Calculated properties

Formula & Case & Method & Atoms-in-molecules (AIM) charge on Cu in the ground state [e] & Final-state Bader charge of Cu, including the core-hole charge [e] & Initial-state Cu 2p3/2 CLS range over like atoms (max − min) [eV] \\
\hline
bare (111)-oriented copper surface & surface Cu atom (bonded to 9 Cu, and to O of the adsorbate; 0.1 Å above the adsorbate-free surface's top heavy atom; one of 4 alike) beside intact adsorbed O2, adsorbed at a surface density of 1.14 × 10¹⁴ per cm² & r2SCAN on r2SCAN+rVV10 geometries & 0.20 & 0.69 & 0.28 \\